{"formula": "adsorbed HCOOH on Mo(111)", "xc": "optB88-vdW//rev-vdW-DF2", "remark": "the same calculation in rev-vdW-DF2 missed its lab check", "E_ads (negative if bound) [eV]": -1.77, "formation energy w.r.t. H2O(g) + CH4(g) + H2(g) [eV]": 0.14}
{"formula": "monoclinic HfO2", "case": "defect pair of sulfur at the oxygen position and interstitial hydrogen, charge +3, at a 3-fold site of O, C1 symmetry, local vibrational mode: the 2nd highest of 2, a bend or wag of H across its bond to O", "xc": "PBEsol at r2SCAN's lattice", "harmonic frequency [cm^-1]": 897}
{"formula": "clean ruthenium (0001) surface", "case": "reaction Hf(NMe2)4 → Hf(NMe2)3* + NMe2* (Hf(NMe2)4 = tetrakis(dimethylamido)hafnium) at a full inhibitor layer of acetylacetone (enol) (bound by Hacac → C5H7O2* + ½ H2; 2.5 per nm²), less one molecule per cell,, slab cell with a surface area of 1.57 nm²", "xc": "rev-vdW-DF2//r2SCAN+rVV10", "remark": "not checked against measurements; other bonds change too; the inhibitors move aside, over an unknown barrier", "reaction energy before product desorption, relative to the separated reactants [eV]": 0.37}
{"formula": "a-InGaZnO4 (cooling rate 270 K/ps)", "case": "In atom (bonded to 6 O; 2.25 Å from the defect) at an O vacancy (charge 0; the missing O was bonded to 1 In, 1 Ga and 2 Zn; nearest metals Ga at 1.5 Å, Zn at 1.8 Å, In at 2.3 Å, Zn at 2.6 Å and Ga at 3.4 Å)", "xc": "HSE06 on r2SCAN geometries", "remark": "such values missed their lab check, which had only other elements; a learned potential made the glass; the structure isn't a minimum in HSE06; includes a lasting rearrangement of the glass", "¹¹⁵In nuclear quadrupole coupling constant (C_Q) [MHz]": 375}
{"formula": "anatase TiO2", "case": "interstitial boron", "xc": "HSE06 + a hydrogenic model with r2SCAN's band mass", "remark": "a lower state may be missing; the host's gap is unsure; this method missed its lab check", "triple donor level (3+/2+) above Ev [eV]": 3.64, "triple donor level (3+/2+) below Ec [eV]": 0.04, "double donor level (2+/+) above Ev [eV]": 3.66, "double donor level (2+/+) below Ec [eV]": 0.02, "donor level (+/0) above Ev [eV]": 3.68, "donor level (+/0) below Ec [eV]": 0.00}
{"formula": "reaction Ti(cyclo[CCHCHCHCH])(N(CH3)2)3* → Ti(N(CH3)2)3* + cyclo[CCHCHCHCH]* on Si-terminated C54-TiSi2(111)", "xc": "optB88-vdW//rev-vdW-DF2", "remark": "this method puts whole depositions too far uphill; the surface itself rearranges", "ΔE of reaction with adsorbates at infinite separation [eV]": -0.13}
{"formula": "adsorbed AlI3 on hydroxylated alpha-Al2O3(0001), 15.3 bridging OH/nm²", "case": "coverage 0.73 × 10¹⁴ cm⁻², molecular state", "xc": "r2SCAN+rVV10", "shortest bond length between an Al atom of the adsorbate and an O atom of the surface [Å]": 1.97, "shortest donor-H-to-acceptor distance in O-H···I hydrogen bonds from the surface [Å]": 2.35, "largest Δd(Al-I) on adsorption [Å]": 0.334}
{"formula": "elementary step CH3C(CH3)NH* + * → CH3C(CH3)N* + H* on Al3Ta(110) with Al termination", "xc": "harmonic transition-state theory on optB88-vdW//rev-vdW-DF2", "remark": "the same calculation in rev-vdW-DF2 missed its lab check on barriers; a structure isn't fully relaxed; the program warned about an electronic state", "log10(kf/s⁻¹) at 200 °C": 2.6, "log10(kf/s⁻¹) at 300 °C": 4.5, "log10(kf/s⁻¹) at 400 °C": 5.7, "reactive sticking coefficient at 300 °C (log10)": -1.5}
{"formula": "gas-phase reaction MoH2Cp2 + Si(OH)(NH2)3 → MoH(OSi(NH2)3)Cp2 + H2", "case": "second reactant: a molecular model of a silanol on nitride; surface modeled: silicon nitride", "xc": "transition-state theory with Eckart tunneling on PBE0-D3(BJ)//ωB97X-D3(BJ)", "remark": "not checked against measurements", "log10 k_HPL at 100 °C (k in cm³/molecule/s)": -43.0, "log10 k_HPL at 200 °C (k in cm³/molecule/s)": -37.2, "log10 k_HPL at 300 °C (k in cm³/molecule/s)": -33.4, "log10 k_HPL at 400 °C (k in cm³/molecule/s)": -30.7}
{"formula": "anion dissociation (COS⁻ → CO + S⁻, gas phase)", "xc": "ωB97M-V//ωB97X-D3(BJ)", "remark": "not checked against measurements; the ion is at best metastable", "dissociation energy (T = 0 K) [eV]": 1.04}
{"formula": "otherwise clean Ge(001)-2×1", "case": "reaction SiH2Cl* → SiHCl* + H* (decomposition of an adsorbed fragment; the group's H moves to a surface Ge atom that is bonded to its site, and its Si atom bonds to a surface Ge atom that is bonded to its site) at neighbouring atoms of two dimers in one row (Ge-SiH2Cl and Ge-Cl), 2.56 nm² cell", "xc": "r2SCAN+rVV10", "remark": "not checked against measurements", "ΔE_rxn, product at the best site found [eV]": -0.20}
{"formula": "one Ni atom on free-standing monolayer 1H-MoS2 with O in place of one S of the upper face", "case": "where it lands from above", "xc": "r2SCAN+rVV10", "Bader charge on the Ni atom [e]": 0.50, "Hirshfeld atomic spin moment, Ni [μB]": 0.00, "total magnetic moment [μB]": 0, "shortest Ni-O distance [Å]": 2.03, "shortest Ni-S distance [Å]": 2.09, "shortest Ni-Mo distance [Å]": 2.42}